bare Ni(111) slab, surface Ni atom (bonded to H and 9 Ni; level with the adsorbate-free surface's top heavy atom; one of 4 alike) beside the adsorbed product of the step H2 → H* + H* (H2 dissociates at a bond to H), 1.20 nm⁻² coverage
functional: r2SCAN on r2SCAN+rVV10 geometries
remark: the product may have lower forms
Q_Bader of Ni (ground state): 0.04 e
Bader charge on core-ionised Ni, counting the hole's positive charge: 0.20 e
site-resolved Ni spin moment in the electronic ground state: 0.62 μB
μ_spin(Ni) with the core hole: -0.04 μB

tetragonal CNTi2 [I41/amd, #141], Ni at the N position, atomically ordered alloy
functional: DFT-r2SCAN
QTAIM atomic charge q(Ni): -1.05 e
Ni magnetic moment: 0 μB
relaxation volume: 9.3 Å3
minimum Ni-Ti distance: 2.29 Å

cubic elemental rhodium (Rh) [Fm-3m, #225], brittle cleavage along a (111) sheet of Ni solutes occupying Rh lattice sites, nickel sheet concentration 4.0/nm², equivalent to 1 in every 4 primitive planar cells, neutral supercell, to be split at an interlayer distance of 2.19 Å, Ni in the still intact crystal
functional: DFT-r2SCAN
remark: r2SCAN probably overstates the clean faces' magnetism
QTAIM atomic charge q(Ni): 0.30 e
minimum Ni-Rh distance: 2.663 Å
Ni magnetic moment: 1.11 μB
expansion perpendicular to the sheet: -0.02 Å

pristine NiSi(010) in the Pnma setting with b as the smallest lattice parameter, surface Ni atom (bonded to 4 Si, and to S of the adsorbate; 0.2 Å above the adsorbate-free surface's top heavy atom) beside intact adsorbed SO2, 0.89 nm⁻² coverage
functional: r2SCAN on r2SCAN+rVV10 geometries
remark: the thin slab distorts; the surface is metastable, as it has a lower form
Q_Bader of Ni (ground state): -0.34 e
Bader charge on core-ionised Ni, counting the hole's positive charge: 0.01 e

orthorhombic rhodium monosilicide (RhSi) [Pnma, #62], Ni diffusion by exchange with a vacancy, Si sublattice, paired with V_Si, lattice parameters b < a < c
functional: DFT-r2SCAN
Bader charge on Ni at the saddle point: 0.01 e
magnetic moment of Ni at the transition state: 0.8 μB
relaxation volume ΔV_rel at the transition state: -2.1 Å3
nearest nickel-silicon distance at the transition state: 2.20 Å
nearest nickel-rhodium distance at the transition state: 2.47 Å